Simulation summary

Mg₂Sc₂Pd₃Pt₉ (I4/mmm) by r²SCAN → volume 15.5 Å^3/atom
MoIr₃Ni₂ (C2/m) by GGA-PBEsol → Debye temperature (elastic) 435.4 K
Rh₂Pt₄In₇Sn (Pm) by r²SCAN → a-axis length 7.222 angstrom, b 4.181 angstrom, c-axis lattice parameter 9.955 angstrom, ρ_calc 10.86 g/cc, mean nearest-neighbour distance 2.695 angstrom, lattice angle β of the conventional cell 104.0 deg
BaSc₂Te₄O₁₂ (P1̄), -3.6% uniaxial strain along [100], other dimensions held by r²SCAN → mean nearest-neighbour distance 1.925 angstrom, shortest Sc–neighbor distance in the first coordination shell 2.062 angstrom, longest Sc bond length in the first coordination shell 2.183 angstrom
NiCo₄Ge₂ (R3̄m), -1.5% biaxial strain in the (0001) plane by HISS → DOS near E_F (about ±0.2 eV) 0.294 states/eV per atom, spin polarization ratio near the Fermi energy -21.60 %, max. atomic spin moment m_s 1.813 μB
MgZnTe₂ (Pmn2₁), +3% uniaxial strain along [100] by HSE → calculated direct band gap 2.473 eV, energy difference ΔE with respect to the unstrained lattice 4.081 meV/atom, σ_uniaxial (tensile > 0) 1.411 GPa
WTe₂F (R3̄m) by r²SCAN → DOS near E_F (about ±0.2 eV) 0.498 states/eV per atom, average Fermi velocity 4.452 10⁵ m/s
MgZn3Te4 (P-4m2) by vdW-DF-cx → volume 29.6 Å^3/atom
BAl₃N₂P₂ (P3m1) by GGA-PBEsol → formation energy from the elements -0.32 eV per atom
Mg₂GaAl₃O₈ (R3m) by SevenNet-l3i5 (machine-learned potential) → shear modulus (VRH average) 92.73 GPa, Young's modulus (Voigt–Reuss–Hill average) 237.1 GPa, c11 330.4 GPa, c12 116.1 GPa, c13 92.08 GPa, c33 342.1 GPa
V₃WC₄ (P4/mmm) by GFN1-xTB (tight binding) → K_0 276 GPa
Ga₅AlN₃As₃ (P3m1) by PBEsol+D3 (remark: doubtful: it includes the strain energy of another functional's geometry) → formation energy from the elements -0.19 eV per atom
TaCo (Pm3̄m) by MS2 (remark: not the ground state) → DOS near E_F (about ±0.2 eV) 0.370 states/eV per atom, average Fermi velocity 4.845 10⁵ m/s, spin polarization ratio near the Fermi energy 28.54 %, max. atomic spin moment m_s 1.577 μB
C5H4N2O3Se2 (P-1), at 6 GPa by r2SCAN+D3(BJ) (remark: doubtful: the cell isn't fully relaxed) → calculated direct band gap 2.125 eV
Ru₂PtMn (Pmmm) by GGA-PBEsol → DOS near E_F (about ±0.4 eV) 1.171 states/eV per atom, largest normal-mode wavenumber at the simulation cell's Brillouin-zone center 247.2 cm-1, max. atomic spin moment m_s 1.109 μB
Ge5STe4 (C2/m) by r²SCAN → formation energy from the elements 0.00 eV per atom